Calculated properties

| Formula | Space group | System | Method | Remark | Result |
|---|---|---|---|---|---|
| Si(100)-2×1 with the dangling bond of every dimer atom saturated by one F | - | etch step (*Ge)(*Si)(*SiF)SiF + HF(g) → (*Si)(*SiF)SiF2 + *GeH (HF breaking the Si-Ge back bond; Ge in place of one of the site's Si neighbours), 1.18 nm² cell | HSE06-D3(BJ)//r²SCAN+rVV10 | its k-points omit Γ, so the gap may be too wide | calculated gap of the thin slab with its surface states (before the step) 1.88 eV; highest occupied level of the slab (before the step, relative to vacuum) -7.11 eV; lowest unoccupied level of the slab (before the step, relative to vacuum) -5.23 eV; calculated gap of the thin slab with its surface states (at the transition state) 1.76 eV; calculated gap of the thin slab with its surface states (with the products adsorbed) 1.99 eV |
| Cu2O(100) surface bearing 5.6 bridging OH groups per nm², representing the native oxide of copper | - | reaction Ru(tmm)(CO)3 → Ru(tmm)(CO)2* + CO (Ru(tmm)(CO)3 = tricarbonyl(trimethylenemethane)ruthenium) at a full inhibitor layer of bis(dimethylamino)dimethylsilane (bound by SiMe2(NMe2)2 + H* → SiC4H12N* + C2H7N; 1.4 per nm²), less one molecule per cell,, 1.43 nm² cell | HSE06-D3(BJ)//r²SCAN+rVV10 | not checked against measurements; an unconfirmed saddle | transition-state energy (relative to the separated reactants) 0.77 eV; activation barrier (from the adsorbed state) 1.54 eV; shift of the transition-state energy by the inhibitor (inhibited less uninhibited surface, each at its best site) -0.26 eV |
| the gas-phase reaction ZrCl3(NEtMe) → ZrCl3(NHMe) + C2H4 | - | - | ωB97M(2)//PBE0-D3(BJ) | not checked against measurements | activation enthalpy at 298 K (one step) 310.3 kJ/mol |
| alpha-silicon nitride | - | Ba substituting for Si, on the 6c site with 4 N neighbours at a mean 1.74 Å | r²SCAN with HSE06 band edges + a polaron self-interaction correction | a charge may not be stable; such peaks were too low in GaN | emission peak if radiative (electron capture at charge -1) 2.08 eV |
| the aqueous cleavage of the Si-O bond of SiF3-OSi(NH2)3 (a cluster model of silicon oxynitride) by HF with H3O⁺ | - | 3 further explicit waters, etchant at 1 mol/L, its parts already together, associative path | ωB97M-V/SMD//B3LYP-D4 | this method missed its lab check | electronic energy of the reactant complex relative to the separated reactants -86.1 kJ/mol; electronic energy of the first transition state relative to the separated reactants (Si-F forms and H transfer) -89.3 kJ/mol; electronic energy of the first intermediate relative to the separated reactants (adduct) -150.1 kJ/mol; electronic energy of the second transition state relative to the separated reactants (Si-O forms) -128.1 kJ/mol; electronic energy of the second intermediate relative to the separated reactants (adduct) -166.4 kJ/mol; electronic energy of the third transition state relative to the separated reactants (H transfer) -137.5 kJ/mol |
| 3C-SiC | F-43m | O on C's site next to a vacancy of Si, 3C polytype, charge -1, spin 1/2, about Cs symmetry, nucleus: Si with 4 C at 1.88 to 1.89 Å, 4.63 Å from the atom with the most spin, mean of 2 alike | HSE06 hybrid DFT | the isotropic part lacks core polarization | isotropic ²⁹Si hyperfine coupling a -5.35 MHz; axial ²⁹Si hyperfine coupling b (A∥ = a + 2b) -1.10 MHz |
| OH-terminated m-HfO2(-111) (terminal OH: 2.3 nm⁻², bridging OH: 2.3 nm⁻²) | - | O atom (in C5H7O2; bonded to C, and to Hf of the surface; accepting an H bond from O; one of 2 alike) of reacted acetylacetone (enol) (split into C5H7O2 (on Hf) and H (on O)), coverage 0.76 per nm² | HSE06 ΔSCF on r²SCAN+rVV10 geometries | not checked against measurements; other products may be lower | core-level O 1s binding-energy shift (relative to O bonded to C in gaseous Hacac) -0.49 eV |
| amorphous InGaZnO4 (cooled at 270 K/ps) | - | Ga atom (bonded to 4 O; 3.93 Å from the defect) at an O vacancy (charge 0; the missing O was bonded to 2 In and 1 Zn; nearest metals Zn at 1.7 Å, In at 1.9 Å, In at 2.4 Å, Zn at 2.9 Å and Zn at 3.1 Å) | r2SCAN meta-GGA | not checked against measurements; a learned potential made the glass; with the core hole its sign may differ | initial-state Ga 1s binding-energy shift (relative to its element's mean in the defect-free film) -0.09 eV; initial-state Ga 1s binding-energy shift (relative to the same atom without the defect) 0.11 eV |
| gaseous SnH2Br | - | name: bromodihydridotin | B2GP-PLYP-D3(BJ)//ωB97X-D3(BJ) | not checked against measurements | vertical ionization energy 8.56 eV; adiabatic ionization energy 7.69 eV; vertical electron affinity 1.88 eV; adiabatic electron affinity 2.59 eV; anion vertical detachment energy 3.06 eV |
| a-InGaZnO (In:Ga:Zn = 1:3:6) | - | O atom (bonded to 4 Zn; 3.61 Å from the defect) at interstitial H (charge -1; as H on metal; nearest metals Zn at 1.7 Å, Zn at 1.7 Å, Zn at 2.9 Å, Ga at 3.0 Å and Zn at 3.3 Å) | HSE06 on r²SCAN geometries | such values missed their lab check; a learned potential made the glass; usually not the lowest form at this charge; includes a lasting rearrangement of the glass | quadrupole coupling C_Q of ¹⁷O 2.91 MHz |
| elementary step Si3H8* → SiH3SiH2* + SiH3* over silicon-terminated ZrSi2(021) indexed with c < a < b | - | - | r²SCAN+rVV10//rev-vdW-DF2 | not checked against measurements; a pose with a barely broken bond is lower | reaction energy (each species adsorbed separately) -1.96 eV |
| a-InGaZnO (In:Ga:Zn = 4:1:1) | - | In atom (with a share of the trapped electrons; neighbours O at 2.10, 2.22, 2.28 and 2.31 Å; nearest metal Ga at 2.90 Å; 1.8 Å from the defect) at an O vacancy (charge 0; the missing O was bonded to 3 In and 1 Ga; nearest metals Ga at 1.5 Å, In at 1.8 Å, In at 2.3 Å, In at 2.8 Å and In at 3.8 Å) | LAK ΔSCF on r²SCAN geometries | not checked against measurements; a learned potential made the glass | core-level In 3d binding-energy shift (relative to its element's mean in the defect-free film) -0.05 eV |
| Ru(0001) (clean) vs. a-SiO2 (4.1 OH nm⁻²) | - | initial uptake of bis(2,4-dimethylpentadienyl)ruthenium with no inhibitor, precursor at 10 Pa | transition-state theory on optB88-vdW//r²SCAN+rVV10 (no better than guessing on published processes) | r2SCAN+rVV10 missed its lab check on sticking probabilities; first steps on ideal surfaces, not a film's selectivity; one patch of a glass that a learned potential made; the slab has a lower form; this approach missed its lab check on selectivity; uptake on Ru(0001) may be too high; uptake on SiO2 is rough | log10 of the uptake rate on Ru(0001) over that on SiO2 (250 °C) 4.6; log10 of the uptake rate on Ru(0001) over that on SiO2 (350 °C) 4.3 |
| the reaction BBB* → B2* + B* on Ni/Si-terminated NiSi(111) | - | - | rev-vdW-DF2 | this method missed its lab check; the surface itself rearranges; the saddle has no imaginary mode on a rigid slab; the barrier may be too low, as DFT didn't follow the whole path | activation barrier from the adsorbed reactant 0.80 eV |
| Li interstitial in hydrogenated amorphous silicon carbonitride (a-SiCN:H, 21 at.% H) | - | charge 0, mean over cells | r2SCAN meta-GGA | the glass is a bond-switching model; the guest binds to a flaw of the glass in some cells; charge or spin leaves the guest in some cells | Bader charge of Li (at the start of migration) 0.89 e; net spin moment (at the start of migration) 1 μB; distance from Li to its nearest atom (at the start of migration) 1.95 Å; strain energy of the glass (at the start of migration) 0.62 eV |
| am-In2O3 | - | In atom (bonded to 5 O; 3.95 Å from the defect) at an O vacancy holding one H (charge +1; as H on metal; the missing O was bonded to 4 In; nearest metals In at 2.0 Å, In at 2.5 Å, In at 2.6 Å, In at 3.0 Å and In at 3.7 Å) | HSE06 on r²SCAN geometries | such values missed their lab check, which had only other elements; a learned potential made the glass | quadrupole coupling C_Q of ¹¹⁵In -304 MHz |